DFT results

Task: estimate the r²SCAN+rVV10 result for a surface Ge atom (bonded to 3 Ge, and to N of the adsorbate; 0.6 Å below the adsorbate-free surface's top heavy atom) beside intact adsorbed benzotriazole on bare Ge(100) in the p(2×2) buckled-dimer reconstruction (adsorbed at an areal density of 0.78/nm²).
Answer: minimum bond distance r_min(Ge–Ge) 2.46 Å, longest Ge–Ge bond length 2.57 Å and Ge–N bond length to the adsorbate 2.05 Å